Calculated properties

PBE run on CuP2 [P2_1/c], [010]–[001] shear strain: +1.5% (remark: doubtful) finished: electron effective mass = 0.39 m_e
LDA run on Ge2Sc2Te5 [P-3m1] finished: calculated smallest direct gap = 0.824 eV
PBE run on AgCu2Ti [F-43m] finished: density of states within about 0.2 eV of the Fermi level = 0.873 states/eV per atom, mean Fermi velocity = 3.045 10⁵ m/s
MACE-MPA-0 (machine-learned potential) run on Mn2PtNi9 [P4/mmm] finished: formation energy = -0.10 eV/atom
PET-OMat-S (machine-learned potential) run on Cr2SbBi [P-6m2] (remark: without LO-TO splitting) finished: highest zone-center phonon = 229 cm-1
PW91 run on CdHgSe2 [P3m1] finished: volume = 29.6 Å³/atom
PBEsol run on Ni2Cu3 [C2/m], -2% uniaxial strain along [100] finished: calculated band gap = 0.00 eV
LDA run on SrPbAsI [Pmm2], at a pressure of 2 GPa finished: volume = 39.5 Å³/atom
PBEsol run on Ba3Hf2SnO9 [P-3m1] finished: calculated band gap = 4.28 eV
LDA run on VTiCN [P4/mmm], -1% uniaxial strain along [001] finished: volume = 8.8 Å³/atom
PBE+D3(BJ) run on ordered In0.5Ga0.5S [P-3m1] finished: lattice constant a = 3.723 Å, lattice constant c = 15.87 Å, density = 4.334 g/cm³, mean distance to the nearest neighbour = 2.442 Å, shortest distance from Ga to its first shell of neighbours = 2.385 Å, longest distance from Ga to its first shell of neighbours = 2.626 Å
PET-OMAD-S+D3(BJ) (machine-learned potential) run on SnGeS4 [P2/m] finished: formation energy = -0.50 eV/atom
PBE+D3(BJ) run on VSn2S6 [P-3m1] finished: lattice constant a = 3.550 Å, lattice constant c = 17.01 Å, density = 4.301 g/cm³, mean distance to the nearest neighbour = 2.509 Å, shortest distance from S to its first shell of neighbours = 2.425 Å, longest distance from S to its first shell of neighbours = 2.552 Å
LDA run on TiTaWMo [Cmm2] finished: density of states within about 0.2 eV of the Fermi level = 1.026 states/eV per atom
PET-OMAD-S (machine-learned potential) run on Bi2O2Se [I4/mmm], ε_biax = +3.6% in the (110) plane finished: energy relative to the unstrained cell = 20.27 meV/atom, mean in-plane stress, positive in tension = 4.637 GPa
MACE-MPA-0 (machine-learned potential) run on Mg4SnSiO8 [P3m1] finished: shear modulus (Hill average) = 23.09 GPa, Young's modulus (Hill average) = 64.15 GPa, elastic constant C11 = 122.5 GPa, elastic constant C12 = 81.14 GPa, elastic constant C13 = 54.21 GPa, elastic constant C33 = 272.2 GPa
r2SCAN0 run on Pb2TiHfO6 [Pmm2] finished: calculated band gap = 4.50 eV
PBEsol run on BaSrHf2O6 [P4/mmm] finished: volume = 14.1 Å³/atom
PBEsol run on La2PtPdBi2 [R3m] finished: calculated band gap = 0.00 eV
SevenNet-0 (machine-learned potential) run on Sr2BiNbO6 [Pmm2], at a pressure of 4 GPa finished: volume = 16.4 Å³/atom
r2SCAN+rVV10 run on Li4TaCo3O8 [R-3m] finished: largest spin moment on one atom = 2.794 μB
r2SCAN run on FePt2Ni [P4/mmm] finished: density of states within about 0.2 eV of the Fermi level = 0.563 states/eV per atom, mean Fermi velocity = 4.503 10⁵ m/s, spin polarisation near the Fermi level = -55.43 %, largest spin moment on one atom = 3.480 μB
r2SCAN run on Sc4YN5 [R-3m] finished: electron effective mass = 0.23 m_e
PBE run on Ga4Al2Sb2PN3 [Pm] finished: density of states within about 0.4 eV of the Fermi level = 0.221 states/eV per atom